TlCuHfSe3 (Cmcm); r²SCAN with spin–orbit coupling (remark: The undoped crystal's own electrons and holes change the coefficient by 10 μV/K or more up to 10¹⁸ per cm³ at 600 K and up to 10¹⁹ at 900 K, and the second set's often at heavier doping and lower temperature too. Those values hang on the gap, and on giving electrons and holes the same relaxation time. r2SCAN usually makes a gap too narrow. HSE06 gives these bands a gap of 1.19 eV); intrinsic carrier concentration n_i at room temperature 6.2e+13 cm⁻³